Simulation summary

At the r2SCAN level, interstitial As at the Σ5 (310)[001] symmetric tilt grain boundary in diamond-cubic Si (charge 0, one solute atom per 0.94 nm²) (remark: not checked against measurements) shows a lowest segregation energy, referenced to an interstitial site in bulk Si (negative values favour segregation) of -1.54 eV.